Simulation summary

Within r2SCANh, triclinic Ag4Ir3MnO32S8 (P-1) is found to have a volume per atom of 12.7 Å^3/atom.

The (20-21) surface plane of delta-MoN (P6_3mc) was studied in r2SCAN, where its surface formation energy equals 2.43 J/m^2.

Within the study of doping limits (r2SCAN+rVV10, against HSE06's band edges), orthorhombic CdCu2GeSe2Te2 (Fmm2) is found to have a p-type doping limit above the VBM of -0.13 eV and an n-type doping limit (E_CBM − EF) of 0.195 eV.

Within r2SCAN, orthorhombic AgHgSr (Pnma) is found to have a shear modulus G of 13 GPa and a modulus of elasticity of 35 GPa.

Within r2SCAN+rVV10, Cd5SeS4 (Cmc21) is found to have a magnetic moment of 0.00 μB/atom.

monoclinic Ag2HfTe3 (C2/m) was studied in a learned potential, Reuss's bound at 300 K, on a structure that the potential relaxed and DFT didn't, where its MLFF Reuss bound on the bulk modulus at T = 300 K equals 39.0 GPa.

Sr3Al3N5 (P-1) was studied in an estimate of Ce³⁺'s light (r2SCAN+U ΔSCF and a learned potential's force constants), where its Ce(III) luminescence Stokes shift (est.) equals 0.34 eV and its estimated spectral width of each of the two luminescence bands of trivalent cerium at 300 K equals 237 meV.

rhombohedral Bi2Se4Sn (R-3m) was studied in HSE06, where its calculated smallest direct gap equals 0.74 eV and its calculated band gap with SOC equals 0.19 eV.

tetragonal GeHf3O8 (I-42m) was studied in r2SCAN, of the electrons alone, at long wavelengths, where its double refraction equals 0.078 and its index of refraction equals 2.126.

The (310) surface plane of body-centered cubic V was studied in PBEsol, where its surface formation energy equals 2.79 J/m^2. Measurements on V (bcc, Im-3m) find a mean surface energy of 2.5 J/m².

The (111) surface plane of cubic AsCu3 (Pm-3m) was studied in RPBE (remark: on (111), next to Cu), where its RPBE energy barrier for dissociative chemisorption of CH4(g) equals 1.85 eV, its ETS for CH4 dissociation in RPBE equals 1.85 eV and its E_ads(dissociated CH4, adjacent fragments, RPBE) equals 1.20 eV.

Within r2SCAN, Co3CdN (Pm-3m) is found to have a compression modulus of 200 GPa.

12R-Ba4O12Ru3Zr was studied in r2SCAN, where its shear modulus G equals 45 GPa and its modulus of elasticity equals 122 GPa.

Within r2SCAN, rock-salt HoTe (Fm-3m) (remark: 4f levels left out) is found to have a calculated electronic band gap of 0.00 eV.

MgCd2Se2S (Cmc21) was studied in an optimally tuned hybrid (PBE-based), where its tuned short-range Hartree–Fock exchange fraction equals 36.2 % and its mean-square spread of the Wannier orbital chosen for optimal tuning equals 2.67 Å².

monoclinic O6Sn3W (C2/c) was studied in HSE06, where its calculated electronic band gap equals 2.66 eV.